Simulation summary

HSE06 run on NbW (Fd-3m, #227), -1% [001] uniaxial strain finished: frequency of the lowest Γ-point optical mode (negative values denote imaginary frequencies) = 175.1 cm⁻¹